DFT results

| formula | space group | functional | avg. Bader vol. (K) [Å^3] | avg. Bader vol. (Sc) [Å^3] | avg. Bader vol. (C) [Å^3] | avg. Bader vol. (O) [Å^3] |
|---|---|---|---|---|---|---|
| KSc(CO₃)₂ | R3̄ | r²SCAN | 19.2 | 8.4 | 3.3 | 15.6 |